r2SCAN+rVV10 predicts that a C atom (in C7H6O; bonded to 3 C) of reacted benzaldehyde (inserted into a surface Si-O bond) on dried a-SiO2 with strained, exposed Si atoms and 1.4 free OH groups per nm² (coverage 0.69 per nm²) (remark: one small patch, and a learned potential made the glass; the surface is metastable, as it has a lower form; other products may be lower) has a smallest bonded C–C distance of 1.39 Å, a longest C–C bond length of 1.50 Å and a height along the surface normal, measured from the adsorbate-free slab's topmost heavy atom of 0.4 Å. ωB97M-V//ωB97X-D3(BJ) predicts that the gas-phase dissociative ionization e⁻ + RuF(CO)3 → RuF(CO)2 + CO⁺ + 2 e⁻ (remark: not checked against measurements) has a minimum energy thermochemically required for the reaction at 0 K of 15.26 eV. HSE06 on r2SCAN geometries predicts that InAs (F-43m) with Te on 3.7% of the As sites (6.6×10²⁰ cm⁻³) (periodic array of neutral dopants, at the undoped r2SCAN+rVV10 lattice, no spin-orbit coupling) (remark: this method missed its lab check; the sampled k-points may miss some valleys) has an optical bandgap increase of the undoped host with as many excess electrons in a homogeneous neutralizing background of 1.487 eV, an optical effective mass of the undoped host with the same number of electrons added in a jellium background of 0.231 m0 and an unscreened Drude plasma energy with the dopants replaced by jellium at the same free-electron density of 1.98 eV. DFT-PBEsol gives Cr_Ir at the 1/2⟨110⟩ edge dislocation in Ir (No. 225) (Burgers vector 1/2⟨110⟩, line along ⟨112⟩, glide plane (111), one defect per 9.4 Å of line) a Cr nearest-neighbour distance at the dislocation core of 2.55 Å, a Loewdin partial charge of the chromium atom at the dislocation core of 0.29 e, a core-centre distance of the minimum-energy site of 3.2 Å and an excess Voronoi cell volume at its preferred segregation site in the solute-free core of -2.9 %. LAK + defect scattering theory predicts that a silicon vacancy defect in CaSi2 (No. 166) (the 6c Si site whose nearest neighbor is Si at 2.43 Å) (remark: not checked against measurements; may not be converged with the cell's size) has an isotropic average of the dilute-limit defect resistivity per at.% of 65.9 μΩ cm per at.%. PBE0-D3(BJ)//ωB97X-D3(BJ) predicts that the gas-phase dissociative electron attachment e⁻ + TaPhF4 → TaPhF3⁻ + F (remark: not checked against measurements) has a minimum energy thermochemically required for the reaction at 0 K of 4.83 eV. DFT-PBEsol predicts that an osmium vacancy defect in AlOs (No. 221) (remark: the same calculation in r2SCAN missed its lab check on diffusion in compounds) has an effective E_f of the defect in stoichiometric material at 300 °C of 1.52 eV. DFT-r2SCAN predicts that a Zn atom (neighbours O at 1.85, 1.90 and 2.02 Å; H at 1.66 Å; nearest metal Zn at 2.81 Å; 1.62 Å from the defect) at an O vacancy holding one H (charge -1; as H on metal; the missing O was bonded to 1 In, 1 Ga and 2 Zn; nearest metals Zn at 1.6 Å, Zn at 1.9 Å, Ga at 2.2 Å, In at 2.6 Å and Ga at 3.0 Å) in a-InGaZnO4 obtained at a quenching rate of 3 K ps⁻¹ (remark: such values missed their lab check; a learned potential made the glass; metals trap two of the electrons, and in HSE06 such forms are almost never as stable as charge +1) has a ⁶⁷Zn quadrupolar coupling constant C_Q of -27.3 MHz and an asymmetry η_Q of the quadrupole coupling tensor of 0.28. DFT-HSE06 gives C on O's site in a stack of amorphous SiO2 between TaN(001) electrodes with 4.0 more O per nm² (2.3 Å from the electrode's outer plane at interface 1, at a site bonded to 1 Si + 1 Ta, 8.0×10¹³ per cm²) (remark: one site in one model; not checked against measurements) an energy to form the defect with electrons exchanged at the electrode Fermi level and atoms with graphite and free O2 molecules of 6.20 eV. r2SCAN on r2SCAN+rVV10 geometries predicts that a surface Zr atom (bonded to 6 O, and to N of the adsorbate; 1.2 Å below the adsorbate-free surface's top heavy atom) beside the adsorbed product of the step O-Zr(NEtMe)3* + H2O → O-Zr(NEtMe)2(OH)* + HNEtMe (earlier: Zr(NEtMe)4 binds at O-H and loses NEtMe as HNEtMe) on hydroxyl-covered monoclinic ZrO2(-111) with a bridging OH density of 4.5 × 10¹⁴ cm⁻² (coverage 0.75 per nm²) (remark: the product may have lower forms) has an atoms-in-molecules (AIM) charge on Zr in the ground state of 2.65 e and an atoms-in-molecules (AIM) charge on Zr with the core vacancy present and its charge counted of 2.67 e. optB88-vdW on rev-vdW-DF2 geometries predicts that an ordered monolayer of the alkyne C14H26 (Si-H* + R-C≡CH → Si-CH=CHR*, R = dodecyl) on H-terminated Si(111) (one H per surface Si atom) (3.91 molecules per nm², 2 per cell) (remark: this kind of calculation missed its lab check; such changes were mostly too negative) has a work function change upon coating (vacuum level shift, no band bending) of -0.97 eV. r2SCAN + harmonic transition-state theory gives O vacancy near the amorphous HfO2/amorphous In2O3 interface (2.0 Å into the amorphous HfO2 from interface 1, total charge +2, reaction: H in the O vacancy + H on a nearby anion → the vacancy + H2) (remark: one path at one site in one model; the H2 is bound to the site; only H's modes are counted, with one too many at the saddle; no tunnelling; not checked against measurements) a forward-rate isotope ratio, H over D, at T = 125 °C of 1.9 and a forward-rate isotope ratio, H over D, at T = 400 °C of 1.4. optB88-vdW//rev-vdW-DF2 predicts that Ru(chd)(CO)2 adsorbed on Ru/Si-terminated CsCl-type RuSi(110) (chd: 1,3-cyclohexadiene) (remark: the same calculation in rev-vdW-DF2 missed its lab check) has an energy of formation from Ru(s), CH4(g), H2O(g) and H2(g) of 7.81 eV. PBEsol (partly with r2SCAN force constants) + T-matrix predicts that iridium at the silicon position in 4H-CSi (4H polytype, hexagonal (h) Si site, charge +1) (remark: not checked against measurements; the defect's scattering is probably a little low; a weak resonance can come from the cell's size; from a small supercell, whose images affect the defect strongly; the force constants are rough) has a phonon-scattering resonance frequency f_res of 3.2 THz. rev-vdW-DF2 gives the reaction star-C4* → CCC* + C* on Si-terminated C54-TiSi2(111) (star-C4: three bare carbon atoms around a fourth) (remark: not checked against measurements; the surface itself rearranges) a reaction energy at infinite separation of the adsorbed species of -0.11 eV. DFT-r2SCAN gives an O atom (bonded to 4 In; 2.91 Å from the defect) at an O vacancy holding one H (charge +1; as H on metal; the missing O was bonded to 2 In and 2 Ga; nearest metals Ga at 2.0 Å, In at 2.1 Å, Ga at 2.3 Å, In at 2.7 Å and Ga at 3.3 Å) in amorphous indium gallium oxide with an atomic In:Ga ratio of 3:1 (remark: not checked against measurements; a learned potential made the glass; without the cell's charged background, about 0.2 eV higher per unit of positive charge; with the core hole its sign may differ) an O 1s binding energy shift in the initial-state approximation, relative to the O mean in the pristine film of 0.30 eV and a defect-induced initial-state shift in the O 1s binding energy of the same atom of 0.11 eV.